Computed values

* YbSnBr4 [P2/m]: r2SCAN+rVV10 shifted to the HSE06 gap refractive index at long wavelengths 2.06, electronic permittivity 4.24, refractive index at 589 nm 2.22, birefringence at long wavelengths 0.167, birefringence at 589 nm 0.275, onset of direct absorption at 1 per μm 2.29 eV